Pb2HgSe3 (space group P-3m1) by PET-MAD-S 1.6 (machine-learned potential) -> frequency of the lowest Γ-point optical mode (negative values denote imaginary frequencies) 38.43 cm-1
orthorhombic W-Ta compound W₂Ta₃ (space group Fmmm, No. 69) by PET-OMAD-S (machine-learned potential) -> frequency of the lowest Γ-point optical mode (negative values denote imaginary frequencies) 50.00 cm-1
TiZrO4 (space group Cmmm), on the lattice of HfZrO4 by PW91 -> frequency of the lowest Γ-point optical mode (negative values denote imaginary frequencies) -300.1 cm-1
rhombohedral sodium neodymium sulfide NaNdS₂ (space group R3̄m, No. 166) by PBE -> frequency of the lowest Γ-point optical mode (negative values denote imaginary frequencies) 108.8 cm-1
Co5Ag6Ir (space group P3m1) by PET-OMat-S (machine-learned potential) -> frequency of the lowest Γ-point optical mode (negative values denote imaginary frequencies) 19.03 cm-1
cubic PbSrHfTiO₆ (space group F4̄3m, No. 216) by MACE-MPA-0 (machine-learned potential) -> frequency of the lowest Γ-point optical mode (negative values denote imaginary frequencies) -122.5 cm-1
trigonal GaBP₂ (space group P3m1, No. 156) by PBEsol -> frequency of the lowest Γ-point optical mode (negative values denote imaginary frequencies) 113.9 cm-1
tetragonal RbZn₂AsS (space group I4̄m2, No. 119) by PBE -> frequency of the lowest Γ-point optical mode (negative values denote imaginary frequencies) 34.76 cm-1
M-type lutetium orthotantalate by PBEsol -> frequency of the lowest Γ-point optical mode (negative values denote imaginary frequencies) 102.4 cm-1
trigonal AsAlN₂ (space group P3m1, No. 156) by SevenNet-l3i5 (machine-learned potential) (remark: doubtful: it relaxed to a cell whose proportions differ from the given one's by over 8%) -> frequency of the lowest Γ-point optical mode (negative values denote imaginary frequencies) 95.55 cm-1
hexagonal vanadium niobium carbide VNbC₂ (space group P6̄m2, No. 187), -2% biaxial strain in the (0001) plane by PET-OMat-S (machine-learned potential) -> frequency of the lowest Γ-point optical mode (negative values denote imaginary frequencies) 187.0 cm-1
tetragonal Hf₄Ti₂SiGeO₁₆ (space group P4̄m2, No. 115) by MACE-MPA-0+D3(BJ) (machine-learned potential) -> frequency of the lowest Γ-point optical mode (negative values denote imaginary frequencies) 65.93 cm-1
Zn3SeTe2 (space group P3m1) by PET-MAD-S 1.6 (machine-learned potential) -> frequency of the lowest Γ-point optical mode (negative values denote imaginary frequencies) 43.15 cm-1
trigonal gold indium selenide AuInSe₂ (space group P3m1, No. 156) by SevenNet-l3i5 (machine-learned potential) -> frequency of the lowest Γ-point optical mode (negative values denote imaginary frequencies) 21.72 cm-1
cubic osmium monosilicide (space group Pm3̄m, No. 221), +4.5% shear strain between [110] and [001] by optB88-vdW -> frequency of the lowest Γ-point optical mode (negative values denote imaginary frequencies) 177.8 cm-1
trigonal YAgOS (space group P3m1, No. 156) by SevenNet-l3i5 (machine-learned potential) -> frequency of the lowest Γ-point optical mode (negative values denote imaginary frequencies) -88.45 cm-1
trigonal platinum disulphide (space group P3̄m1, No. 164) by PBE+D3(BJ) -> frequency of the lowest Γ-point optical mode (negative values denote imaginary frequencies) 294.7 cm-1
tetragonal LSAO (space group I4mm, No. 107) by MACE-MPA-0 (machine-learned potential) -> frequency of the lowest Γ-point optical mode (negative values denote imaginary frequencies) 110.3 cm-1
monoclinic indium selenide In₆Se₇ (space group P2₁/m, No. 11) by PET-MAD-S 1.6 (machine-learned potential) -> frequency of the lowest Γ-point optical mode (negative values denote imaginary frequencies) 21.96 cm-1
monoclinic Mn-Ni-Sn compound Mn₃Ni₃Sn₂ (space group Pm, No. 6) by MACE-MPA-0 (machine-learned potential) -> frequency of the lowest Γ-point optical mode (negative values denote imaginary frequencies) 63.90 cm-1
tetragonal Fe-Co-Ni compound Fe₂Co₃Ni₃ (space group P4mm, No. 99) by PET-OMat-S (machine-learned potential) -> frequency of the lowest Γ-point optical mode (negative values denote imaginary frequencies) 148.5 cm-1
rhombohedral indium gallium arsenide In₃GaAs₄ (space group R3m, No. 160), +0.8% biaxial strain in the (0001) plane by PBEsol -> frequency of the lowest Γ-point optical mode (negative values denote imaginary frequencies) 35.55 cm-1
cubic Ti-Li-Al compound TiLi₂Al (space group Fm3̄m, No. 225) by PBE -> frequency of the lowest Γ-point optical mode (negative values denote imaginary frequencies) 231.1 cm-1
TaS2, sheet, +1.5% biaxial strain in its plane by PBEsol -> frequency of the lowest Γ-point optical mode (negative values denote imaginary frequencies) 217.7 cm-1
tetragonal hafnium vanadium oxide HfVO₄ (space group P4̄m2, No. 115) by PBE -> frequency of the lowest Γ-point optical mode (negative values denote imaginary frequencies) -157.4 cm-1
CdMnS2 (space group R3m) by PET-OMat-S (machine-learned potential) (remark: not the ground state) -> frequency of the lowest Γ-point optical mode (negative values denote imaginary frequencies) 48.33 cm-1
tetragonal Ti-Au compound TiAu₂ (space group I4/mmm, No. 139) by r2SCAN -> frequency of the lowest Γ-point optical mode (negative values denote imaginary frequencies) 116.2 cm-1
LiFe2Tl (space group P63/mmc) by SevenNet-l3i5 (machine-learned potential) -> frequency of the lowest Γ-point optical mode (negative values denote imaginary frequencies) 21.58 cm-1
monoclinic SnSiO₄ (space group P2, No. 3) by SevenNet-l3i5+D3(BJ) (machine-learned potential) -> frequency of the lowest Γ-point optical mode (negative values denote imaginary frequencies) 62.39 cm-1
SiGe (space group P3m1), at 3 GPa by AM05 -> frequency of the lowest Γ-point optical mode (negative values denote imaginary frequencies) 60.75 cm-1
orthorhombic Cs₂Cu₂Br₃Cl₃ (space group Fmm2, No. 42) by PET-OMAD-S (machine-learned potential) -> frequency of the lowest Γ-point optical mode (negative values denote imaginary frequencies) 38.23 cm-1
cubic Pd-In compound PdIn (space group Pm3̄m, No. 221), +3% biaxial strain in the (001) plane by PET-MAD-S 1.6 (machine-learned potential) -> frequency of the lowest Γ-point optical mode (negative values denote imaginary frequencies) 120.7 cm-1